{"formula": "bare GaAs(110)", "case": "reaction AlMe3 → AlMe2* + Me* (dissociative adsorption), 1.35 nm² cell", "xc": "HSE06-D3(BJ)//r2SCAN+rVV10", "remark": "not checked against measurements", "adsorption energy before reaction (negative if bound) [eV]": -1.42, "energy change on going from the separated reactants to the product [eV]": -1.56, "reaction energy relative to the separated reactants, product at the best site found [eV]": -1.65}
{"formula": "α-In2Se3-type In2SeTe2 QL, atomic order Te-In-Se-In-Te (bottom first)", "case": "uniform switching path, fixed lattice constants", "xc": "LDA", "remark": "not checked against measurements; the gap closes away from the polar form, so it's sensitive to the k-mesh", "energy barrier for polarization switching [meV per 5-atom cell]": 99.80}
{"formula": "hydroxylated monoclinic HfO2(-111), with 2.3 terminal OH, 2.3 bridging OH and 2.3 H2O per nm²", "case": "O atom (in C9H21O3Ti; bonded to C and Ti, and to Hf of the surface) of the adsorbed product of the step O-H* + Ti(OiPr)4 → O-Ti(OiPr)3* + iPrOH, coverage 0.76 per nm²", "xc": "HSE06 ΔSCF on r2SCAN+rVV10 geometries", "remark": "its lab check passed, but had no case like this; the product may have lower forms", "O 1s core ionization energy (relative to the vacuum level of the surface with no adsorbate, calibrated using one experimental peak) [eV]": 535.88, "O 1s binding energy shift relative to the substrate peak [eV]": 1.16}
{"formula": "2H-tungsten(IV) selenide", "case": "(N_Se–N_Se) defect complex, 2H polytype, at the measured lattice, charge 0, Cs symmetry, local vibrational mode: the 6th highest of 8", "xc": "r2SCAN", "¹⁴N → ¹⁵N isotope shift of the harmonic frequency with both defect N atoms substituted [cm⁻¹]": -17.4}
{"formula": "Ge DB (Si3≡Ge•) near the relaxed-Si0.75Ge0.25(001)/SiO2 interface", "case": "0.5 Å into the Si0.75Ge0.25 from interface 2, total charge 0, reaction: Ge• + HF → Ge-F + H", "xc": "HSE06", "remark": "one path at one site in one model; not checked against measurements", "activation energy of the forward reaction [eV]": 2.12, "reverse energy barrier [eV]": 0.48, "energy of reaction (final minus initial state) [eV]": 1.64}
{"formula": "P", "sg": "Cmce", "case": "black-phosphorus-type structure, axes a < c < b, in tension along [100], other stresses relaxed", "xc": "r2SCAN+rVV10", "remark": "past the first instability in r2SCAN+rVV10", "interatomic distance for the most elongated P–P neighbor pair under 22.5% tensile strain [angstrom]": 2.421, "interatomic distance for the most elongated P–P neighbor pair under 25% tensile strain [angstrom]": 2.432, "interatomic distance for the most elongated P–P neighbor pair under 27.5% tensile strain [angstrom]": 2.448, "interatomic distance for the most elongated P–P neighbor pair under 30% tensile strain [angstrom]": 2.462}
{"formula": "Ru2Al3", "sg": "I4/mmm", "case": "Be migration by the vacancy mechanism, on Ru's site, paired with a vacancy of Ru", "xc": "optB86b-vdW on r2SCAN geometries", "remark": "not checked against measurements", "vacancy–solute binding energy, positive for attraction [eV]": 0.41}
{"formula": "gas-phase oxidative addition of H2O to IrCl3 to form IrH(OH)Cl3", "xc": "ωB97M-V//ωB97X-D3(BJ)", "remark": "this method missed its lab check on transition metals' reaction enthalpies; strong spin-orbit coupling is left out", "H(products) − H(reactants) at 298 K [kJ/mol]": 10.3, "Gibbs free energy of reaction at 100 °C and 1 bar [kJ/mol]": 66.1, "Gibbs free energy of reaction at 200 °C and 1 bar [kJ/mol]": 80.7, "Gibbs free energy of reaction at 300 °C and 1 bar [kJ/mol]": 95.0, "Gibbs free energy of reaction at 400 °C and 1 bar [kJ/mol]": 109.0}
{"formula": "aqueous [Ru(NO3)(OH)3(H2O)2]", "case": "octahedral, triplet, ligand bound by 1 O; ligand, in any protonation state: nitrate", "xc": "B3LYP-D4/C-PCM with 12 explicit outer waters", "mean Ru–O_ligand bond distance [angstrom]": 2.126, "average ruthenium–hydroxide bond distance [angstrom]": 1.919, "d_avg(Ru–OH₂) [angstrom]": 2.102, "hydrogen-bond number NHB (donor: solute, acceptor: outer waters)": 6, "count of accepted hydrogen bonds from outer-sphere water": 6}
{"formula": "V2N", "sg": "P-31m", "case": "F trapped at a vacancy of N, the lowest of the inequivalent N sites", "xc": "PBEsol on rescaled r2SCAN geometries", "remark": "not checked against measurements", "common logarithm of the vacancy content per matrix atom that puts half of the F in F–vacancy complexes at 100 °C": -19.4, "common logarithm of the vacancy content per matrix atom that puts half of the F in F–vacancy complexes at 400 °C": -11.1, "common logarithm of the vacancy content per matrix atom that puts half of the F in F–vacancy complexes at 800 °C": -7.2}
{"formula": "tungsten monocarbide (WC)", "sg": "P-6m2", "case": "free-standing [10-10] NW (diameter 0.97 nm), W18C18 per period, 36 atoms in total", "xc": "r2SCAN", "remark": "magnetic here, unlike the bulk, perhaps spuriously; functionals differ widely on its moments; another spin state competes", "maximum magnetic moment per atomic site [μ_B]": 0.16, "minimum atomic magnetic moment m_min (negative when opposite to the largest moment) [μ_B]": -0.11, "signed sum of atomic magnetic moments in the 36-atom cell [μ_B]": 0.17}
{"formula": "gas-phase silylation reaction PtCl2(CO)2 + Si2Cl6 → Pt(SiCl3)Cl(CO)2 + SiCl4", "xc": "ωB97M-V//ωB97X-D3(BJ)", "remark": "not checked against measurements", "ΔH‡(298 K) relative to separated reactants on the singlet surface [kJ/mol]": 182.8}
{"formula": "wurtzite aluminium nitride", "sg": "P63mc", "case": "point defect Zr_Al, charge -1, spin 1, about C3v symmetry, nucleus: N with 3 Al at 1.85 Å and 1 Zr at 2.34 Å, 2.34 Å from the atom with the most spin", "xc": "HSE06", "principal component of A(¹⁴N) with the smallest absolute value [MHz]": -1.63, "¹⁴N HFC principal value Aii (second largest in magnitude) [MHz]": -1.63, "largest-magnitude principal value of the ¹⁴N hyperfine tensor [MHz]": -3.25, "part of the ¹⁴N hyperfine constant a_iso due to core-electron spin polarization [MHz]": -0.17}
{"formula": "alpha-AlF3 (01-12), 6-fold coordinated site", "case": "reaction Al* + 3 F* + NMe3(g) → Al vacancy + AlF3(NMe3)(g) at a top Al atom (originally bonded to 6 F), periodic surface cell, 1.92 nm² in area", "xc": "r2SCAN+rVV10", "remark": "not checked against measurements", "overall reaction energy per atom removed [eV]": 3.63}
{"formula": "the reaction Si3H8* → SiH3SiHSiH3* + H* on Si-terminated CoSi2(111) precovered with 2.7 Me-amd per nm²", "case": "1.49 nm² cell, Me-amd: N,N'-dimethylacetamidinate", "xc": "rev-vdW-DF2", "remark": "not checked against measurements; the layer rearranges into a lower form than its reference; the layer has a lower arrangement that the search missed", "ΔE of reaction with adsorbates at infinite separation [eV]": -0.39}
{"formula": "cyclo-CCCHCHCCHCHCH adsorption structure on Rh(100)", "xc": "optB88-vdW//rev-vdW-DF2", "remark": "the same calculation in rev-vdW-DF2 missed its lab check", "ΔE_form (ref. CH4(g) and H2(g)) [eV]": 8.23}